Hf2Ta3C3N2 (space group I4/mmm, #139) by r2SCAN → shear modulus 200 GPa, Young's modulus 491 GPa
Sc2AlSi (space group Fm-3m, #225) by PBE → density 3.22 g/cm³, energy above competing phases 270 meV/atom, cohesive energy 4.46 eV/atom, states at Fermi level 0.75 per eV per atom
Ra2BaWO6 (space group C2/m, #12) by r2SCAN → volume 17.5 Å³/atom
KBeAuS2 (space group Cmme, #67) by HSEsol → formation energy -0.92 eV/atom
phosphoryl nitride (PON) (space group C2, #5) by PBE → volume 18.9 Å³/atom
Cs3Au2I (space group Cmmm, #65) by r2SCAN → density 5.94 g/cm³, energy above competing phases 16 meV/atom, cohesive energy 2.51 eV/atom
InNb2CTe2 (space group P-3m1, #164) by r2SCAN → bulk modulus 57 GPa
Fe5Si3O12 (space group R-3c) by r2SCAN+U (remark: the magnetic order is undecided) → magnetic moment 0.45 μB/atom